First-principles data

Compound & Space group & Case & Functional & Result \\
\hline
Pt3Cu7 & P-1 & neutral Pt vacancy (next to 10 Cu and 2 Pt), 30-atom cell & r²SCAN+SOC & average DOS within approximately ±0.4 eV of the Fermi level 0.443 states/eV per atom \\
In5AlAs6 & P31m & (10-10) surface, 19.1 Å film & mTASK & conduction band minimum below the vacuum level 3.47 eV \\